{"formula": "Ga3P3H2", "sg": "R3m", "xc": "r2SCAN+rVV10", "remark": "doubtful: it includes the strain energy of another functional's geometry", "formation energy [eV per atom]": -0.28}